Calculated properties

| Compound | Symmetry | System | Theory | Remark | Energy relative to the ordered Pmn21 structure [meV/atom] |
|---|---|---|---|---|---|
| Ge₂SSe | Cc | - | HSE03 | doubtful: it includes the strain energy of another functional's geometry | -0.422 |
| Cu₃PS₄ | Pm | - | rSCAN | doubtful: it includes the strain energy of another functional's geometry | 129.4 |
| Ga3PAs2 | Imm2 | - | WC | - | -1.567 |
| Sn2SSe | P21/c | - | PBE | doubtful: it includes the strain energy of another functional's geometry | -0.576 |
| MgZn3O4 | Pmc21 | Pmc21 order with 42% unlike pairs | SevenNet-0 (machine-learned potential) | - | 0.190 |